* Sc2NbSiO7 (space group Cm), on the lattice of Sc2NbVO7: r2SCAN (remark: doubtful: a missing or small moment may come from starting with too little spin, or none) calculated VBM–CBM gap 0.0 eV